Simulation summary

CrWO₄ (chromium tungsten oxide) (C2/m, monoclinic)
functional: GGA-PBE
largest atomic moment: 2.24 μB
magnetisation: 0.00 T
lead of parallel spins over the best other order: -71 meV per magnetic atom

Ni₅Al₃ intermetallic (R3̄m, rhombohedral)
functional: r²SCAN
density: 6.85 g/cm³
cohesive energy: 4.78 eV/atom
states at Fermi level: 0.57 per eV per atom
lab value: Ni5Al3 (Cmmm): density = 6.7 g/cm³